When CaF2 (fluorite, Fm-3m) at ambient pressure is measured, the smallest direct gap is 11.7 eV (single crystal, Γ15-Γ1 interband transition, above exciton peak, reflection spectra). With DD-RSH-CAM, we obtain for CaF2 (P63/mmc) (at 12 GPa) a calculated smallest direct gap of 12.31 eV.
Calculations on TiMn2Fe5 (I4/mmm, No. 139) ((001) biaxial strain, ε = -1.5%) with r2SCAN (remark: doubtful) yield a lattice constant a of 3.525 Å, a lattice constant c of 16.54 Å, a density of 7.062 g/cm³, a mean distance to the nearest neighbour of 2.493 Å, a shortest distance from Mn to its first shell of neighbours of 2.493 Å and a longest distance from Mn to its first shell of neighbours of 2.733 Å.